Simulation summary

orthorhombic Cu2HgGeTe4 [Pmn21, no. 31] / r²SCAN / enthalpy of formation -0.1 eV atom⁻¹
tetragonal Tl2AlGaSe4 [I-42m, no. 121] / MACE-MPA-0 (machine-learned potential) / enthalpy of formation -0.7 eV atom⁻¹
monoclinic La2Rh2Zn [C2/c, no. 15] / BEEF-vdW (remark: doubtful: it includes the strain energy of another functional's geometry) / enthalpy of formation -0.7 eV atom⁻¹
monoclinic Y2Sc3SiTe5 [C2/m, no. 12] / rev-vdW-DF2 (remark: doubtful: it includes the strain energy of another functional's geometry) / enthalpy of formation -1.3 eV atom⁻¹
tetragonal Ca2Co4Ge3P [P4mm, no. 99] / GAM (remark: doubtful: it includes the strain energy of another functional's geometry) / enthalpy of formation -0.2 eV atom⁻¹
tetragonal CsAgCdTe2 [I-4m2, no. 119] / r²SCAN / enthalpy of formation -0.7 eV atom⁻¹
KCuFCl2 [I4/mcm] / SevenNet-l3i5 (machine-learned potential) / enthalpy of formation -1.4 eV atom⁻¹
monoclinic Sc3InAl4N8 [Pm, no. 6] / BLYP (remark: doubtful: it includes the strain energy of another functional's geometry) / enthalpy of formation -1.4 eV atom⁻¹
monoclinic K3NaAu2Bi2 [Pm, no. 6] / LDA (remark: doubtful: it includes the strain energy of another functional's geometry) / enthalpy of formation -0.4 eV atom⁻¹
orthorhombic Sc2IrCrO8 [Cmmm, no. 65] / optPBE-vdW / enthalpy of formation -2.3 eV atom⁻¹
monoclinic Ti3Si5Ge [C2, no. 5] / GGA-PBEsol / enthalpy of formation -0.6 eV atom⁻¹
trigonal Ca2TeCl2 [P-3m1, no. 164] / vdW-DF3-opt2 / enthalpy of formation -2.2 eV atom⁻¹